{"formula": "KNa2VBr6", "sg": "R3", "xc": "r2SCAN+U+rVV10 shifted to the HSE06 gap", "refractive index at 589 nm (across c)": 1.83, "refractive index at 589 nm (along c)": 1.84}
{"formula": "CH4EuNaO7P2", "sg": "P2_1/c", "xc": "r2SCAN+rVV10 shifted to the HSE06 gap", "refractive index at 589 nm (at 24° from a)": 1.68, "refractive index at 589 nm (at 24° from c)": 1.71, "refractive index at 589 nm (along b)": 1.80}
{"formula": "Tl3Pb2UTe6", "sg": "C2/m", "xc": "r2SCAN+rVV10 shifted to the HSE06 gap", "refractive index at 589 nm (at 47° from c)": 3.96, "refractive index at 589 nm (along b)": 4.01, "refractive index at 589 nm (at 29° from a)": 4.21}
{"formula": "Ca3Be6(B3O10)(BO3)2F", "sg": "P6_3/m", "xc": "r2SCAN shifted to the HSE06 gap", "refractive index at 589 nm (across c)": 1.68, "refractive index at 589 nm (along c)": 1.65}
{"formula": "Pb3MgNb2O9", "sg": "Cm", "lab value": "Pb3MgNb2O9 (Pm-3m): refractive index = 2.53 (single crystal, at 632.8 nm, 298 K), refractive index = 2.56 (single crystal, at 630 nm, 298 K, zero electric field)", "xc": "r2SCAN shifted to the HSE06 gap", "refractive index at 589 nm (along c)": 2.38, "refractive index at 589 nm (along b)": 2.47, "refractive index at 589 nm (along a)": 2.47}
{"formula": "Ac3Pa2N5S2", "sg": "I4/mmm", "xc": "r2SCAN shifted to the HSE06 gap + spin-orbit coupling", "refractive index at 589 nm (across c)": 2.77, "refractive index at 589 nm (along c)": 2.71}
{"formula": "KNa2MnBr6", "sg": "P1", "xc": "r2SCAN+U+rVV10 shifted to the HSE06 gap", "refractive index at 589 nm (at 34° from b)": 1.45, "refractive index at 589 nm (at 53° from a)": 1.71, "refractive index at 589 nm (at 46° from a)": 2.01}
{"formula": "C14H18Cl4", "sg": "P21/c", "xc": "r2SCAN+rVV10 shifted to the HSE06 gap", "refractive index at 589 nm (along b)": 1.70, "refractive index at 589 nm (at 3° from a)": 1.74, "refractive index at 589 nm (nearly perpendicular to the ab plane)": 1.78}
{"formula": "Li3TiV3O8", "sg": "C2/m", "xc": "r2SCAN+U shifted to the HSE06 gap", "refractive index at 589 nm (nearly perpendicular to the ab plane)": 1.95, "refractive index at 589 nm (at 9° from a)": 2.19, "refractive index at 589 nm (along b)": 2.45}
{"formula": "RbNaFe2I8", "sg": "P-3", "xc": "r2SCAN+U+rVV10 shifted to the HSE06 gap", "refractive index at 589 nm (across c)": 2.39, "refractive index at 589 nm (along c)": 2.37}
{"formula": "Bi5O7I", "sg": "Ibca", "xc": "r2SCAN+rVV10 shifted to the HSE06 gap", "refractive index at 589 nm (along a)": 2.45, "refractive index at 589 nm (along b)": 2.47, "refractive index at 589 nm (along c)": 2.41}
{"formula": "CaV4O8", "sg": "Cm", "xc": "r2SCAN+U shifted to the HSE06 gap", "refractive index at 589 nm (at 14° from a)": 1.94, "refractive index at 589 nm (along b)": 1.91, "refractive index at 589 nm (at 28° from c)": 3.10}
{"formula": "La3Si2O7Cl3", "sg": "P2_1", "xc": "r2SCAN shifted to the HSE06 gap", "refractive index at 589 nm (along b)": 1.83, "refractive index at 589 nm (at 3° from c)": 1.84, "refractive index at 589 nm (nearly perpendicular to the bc plane)": 1.85}
{"formula": "RaHf(BO3)2", "sg": "R-3c", "xc": "r2SCAN shifted to the HSE06 gap", "refractive index at 589 nm (across c)": 1.82, "refractive index at 589 nm (along c)": 1.74}
{"formula": "ZnBeS2", "sg": "Pna2_1", "xc": "r2SCAN shifted to the HSE06 gap", "refractive index at 589 nm (along a)": 2.31, "refractive index at 589 nm (along b)": 2.33, "refractive index at 589 nm (along c)": 2.34}
{"formula": "TlDySe2", "sg": "R-3m", "xc": "r2SCAN+rVV10 shifted to the HSE06 gap", "refractive index at 589 nm (across c)": 2.98, "refractive index at 589 nm (along c)": 3.11}
{"formula": "NaInGeS3", "sg": "P2_1/m", "xc": "r2SCAN+rVV10 shifted to the HSE06 gap", "refractive index at 589 nm (at 49° from a)": 2.56, "refractive index at 589 nm (at 38° from c)": 2.92, "refractive index at 589 nm (along b)": 3.28}
{"formula": "GeF2", "sg": "P212121", "xc": "r2SCAN+rVV10 shifted to the HSE06 gap", "refractive index at 589 nm (along a)": 1.74, "refractive index at 589 nm (along b)": 1.81, "refractive index at 589 nm (along c)": 1.79}
{"formula": "CsDySiS4", "sg": "P2_12_12_1", "xc": "r2SCAN+rVV10 shifted to the HSE06 gap", "refractive index at 589 nm (along a)": 2.25, "refractive index at 589 nm (along b)": 2.21, "refractive index at 589 nm (along c)": 2.18}
{"formula": "Rb2NpSbTe4", "sg": "P2/m", "xc": "r2SCAN+rVV10 shifted to the HSE06 gap", "refractive index at 589 nm (nearly perpendicular to the ab plane)": 3.03, "refractive index at 589 nm (at 5° from a)": 3.68, "refractive index at 589 nm (along b)": 3.72}
{"formula": "thallium(I) selenite (Tl2SeO3)", "sg": "C2/m", "xc": "r2SCAN+rVV10 shifted to the HSE06 gap", "refractive index at 589 nm (at 31° from c)": 2.23, "refractive index at 589 nm (at 48° from a)": 2.27, "refractive index at 589 nm (along b)": 2.35}
{"formula": "SrCd(OH)2Cl2", "sg": "P3m1", "xc": "r2SCAN+rVV10 shifted to the HSE06 gap", "refractive index at 589 nm (across c)": 1.78, "refractive index at 589 nm (along c)": 1.76}
{"formula": "Cu2MgSiSeS3", "sg": "Cm", "xc": "r2SCAN shifted to the HSE06 gap", "refractive index at 589 nm (along b)": 2.54, "refractive index at 589 nm (at 15° from a)": 2.56, "refractive index at 589 nm (at 52° from c)": 2.64}
{"formula": "SrH2Cl2", "sg": "C2/m", "xc": "r2SCAN+rVV10 shifted to the HSE06 gap", "refractive index at 589 nm (nearly perpendicular to the ab plane)": 1.54, "refractive index at 589 nm (along b)": 1.59, "refractive index at 589 nm (at 5° from a)": 1.61}